Computed values

## tetragonal KAgIn2Se4 in I-4, #82
PW91 results
remark: doubtful
hole mass (harmonic mean over directions): 2.814 m_e

## InGaTe2 in R-3m, Sn substituting for Ga, 1 in 7
PBE results
density of states within about 0.4 eV of the Fermi level: 0.422 states/eV per atom

## cubic Co(110) surface in Fm-3m, #225, t_film = 7.3 Å
PBEsol results
remark: doubtful
work function: 4.6 eV
experimental value: Co (fcc, Fm-3m): work function = 5 eV

## monoclinic Mn2Fe3(001) surface in C2/m, #12, t_film = 13.3 Å
MACE-MPA-0 (machine-learned potential) results
surface energy: 2.7 J/m²

## monoclinic Hg5Se2Te3(100) surface in C2, #5, t_film = 20.5 Å
PBE results
computed band gap: 0.2 eV

## rhombohedral NaBiS2(11-20) surface in R-3m, #166, t_film = 16.1 Å
PBEsol results
surface energy: 0.5 J/m²

## monoclinic ZnSnAsP in Cc, #9
PBEsol results
highest zone-centre vibration of the computed cell: 331.3 cm⁻¹
energy of mixing from ZnSnAs2 and ZnSnP2 in the I-42d structure: 2.026 meV/atom

## Te5Se in C2, (100) surface, 11.8 Å film
r²SCAN+rVV10 results
electron affinity: 4.6 eV

## tetragonal RuFe2Ni(110) surface in P4/mmm, #123, t_film = 8.4 Å
r2SCAN results
density of states within about 0.2 eV of the Fermi level: 0.694 states/eV per atom
spin polarisation near the Fermi level: -17.28 %
largest spin moment on one atom: 3.275 μB

## rhombohedral Fe2Ni2AsP in R-3m, #166
PET-OMat-S (machine-learned potential) results
lowest optical phonon at the zone centre (negative if imaginary): 140.1 cm⁻¹

## rhombohedral PbGeO3 in R-3c, #167, neutral oxygen vacancy (V(O)), 40-atom cell, chemical potentials of the pure elements
PBE results
remark: doubtful: it includes the strain energy of another functional's geometry
formation energy: 2.8 eV

## trigonal Ta2NbC3 in P-3m1, #164, vanadium on the niobium site, 1 out of 4
PET-MAD-S 1.6 (machine-learned potential) results
substitution energy: 0.4 eV

## rhombohedral In2TeSe in R3m, #160, two-dimensional (2D) nanosheet, number of layers: 2
r²SCAN+D3(BJ) results
electron effective mass: 0.17 electron masses

## monoclinic Ga3PAsSb(010) surface in Cm, #8, t_film = 8.1 Å
PBE0@PBE results
computed smallest direct gap: 2.380 eV

## monoclinic RbNaH2O2 in Pm, #6, neutral hydrogen vacancy (V(H)) (site 2 of 2), 48-atom cell, chemical potentials of the pure elements
PET-OMat-S (machine-learned potential) results
formation energy: 2.6 eV

## orthorhombic MgGeN2(010) surface, t_film = 6.6 Å
PBE+D3 results
electron affinity: 3.1 eV

## MgPbO2 in P4mm, sheet, 4 layers
HSE06@PBE results
remark: doubtful
electron affinity: 2.5 eV

## hexagonal Mn4SbAs3 in P-6m2, #187
r2SCAN results
magnetic moment: 1.7 μB per atom

## trigonal Cd6S5Se in P3m1, #156, silver on the cadmium site (Ag(Cd)) (site 3 of 6), x_Ag = 16.7%
r²SCAN+D3(BJ) results
remark: doubtful
net spin moment of the cell: 0.198 μB
largest spin moment on one atom: 0.071 μB

## PtCoSi4 in R-3m, (11-20) surface, 3.9 Å film
PBEsol results
surface energy: 1.6 J/m²

## tetragonal Cs2SnBr2I4 in I4/mmm, #139
SevenNet-l3i5+D3(BJ) (machine-learned potential) results
bulk modulus: 12 GPa

## orthorhombic WMoS4 in Pmma, #51, two-dimensional (2D) nanosheet, 1 layer thick
rev-vdW-DF2 results
cleavage energy: 0.4 J/m²

## wurtzite HgS(11-20) surface, t_film = 10.4 Å
PBE results
remark: doubtful: the cells may differ in a second way, such as a distortion that only some of them made, so their differences needn't come from the stated change
electron affinity: 4.2 eV

## rhombohedral GaAsP2Se6 in R3, #146
r²SCAN+rVV10 results
remark: doubtful: it includes the strain energy of another functional's geometry
formation energy: -0.1 eV per atom